DFT results

crystal	space group	functional	crystal density [g/cm3]	formation energy ΔEcp relative to the most competing phases [meV per atom]
tetragonal Ba4Sm4Zn2Ni2Mn2Fe2O21	P-4m2	DFT-r2SCAN	6.98	48